{"compound": "ZnMg3N", "space_group": "Pm-3m, No. 221", "method": "HSE06", "calculated band gap [eV]": 0.0}
{"compound": "Mn2Al2SiGe", "space_group": "Imma", "method": "PBEsol+DMFT", "maximum dynamically screened moment of a d shell in the paramagnetic state [μB]": 1.511, "maximum short-time (τ = 0) d-shell moment [μB]": 2.325, "mass enhancement factor": 3.373}
{"compound": "TiHf2S4Se2", "space_group": "P-3m1, No. 164", "method": "rev-vdW-DF2", "formation enthalpy [eV atom⁻¹]": -1.5}
{"compound": "CdMg3F8", "space_group": "Cmmm, No. 65", "system": "neutral Mg monovacancy (site 2 of 2), calculated in a cell of 24 atoms", "method": "GGA-PBEsol", "total spin magnetic moment of the cell [μB]": 2, "largest local magnetic moment (spin contribution) [μB]": 0.327}